Calculated properties

We ran PBEsol (partly with r2SCAN force constants) + T-matrix and Boltzmann transport on a Ge_Si center in beta-Si3N4 (neutral, averaged over directions) (remark: the same calculation in r2SCAN missed its lab check; this method makes the pure crystal's conductivity far too high; a defect's relative effect may be much too large) and found that its threshold defect concentration (lowering the lattice thermal conductivity at 300 K by 10%) is 8.3e+18 cm⁻³ and its threshold defect concentration (lowering the lattice thermal conductivity at 300 K by 50%) is 1.3e+20 cm⁻³.